Crystal; Space group; System; Functional; Result
HgCd2S2Se; P3m1, #156; -; PBEsol; "volumetric mass density 6.014 g/cm3; mean nearest-neighbour (NN) spacing 2.553 angstrom; a-axis lattice constant 4.196 angstrom; cell length c 10.29 angstrom; mean Cd-site bond distance (CN = 4) 2.556 angstrom"
MnAuZn6; P4/mmm, #123; (110)-layered antiferromagnetic order; PBEsol; "D(E) averaged from about 0.4 eV below to about 0.4 eV above E_F 0.373 states/eV per atom; maximum spin magnetic moment on a single atom 2.896 Bohr magnetons; E − E_FM (FM-initialized reference) 51.28 meV per Mn atom"
CaBi2ZrO6; R3, #146; -; PBEsol; electron effective mass 1.08 mₑ
CrB-type VB; Cmcm; -2.25% uniaxial strain along [100], other dimensions held; r2SCAN; "mean nearest-neighbour (NN) spacing 1.996 angstrom; shortest bond length from B to its first coordination sphere 1.786 angstrom; longest center-to-vertex distance in the B coordination polyhedron 1.786 angstrom"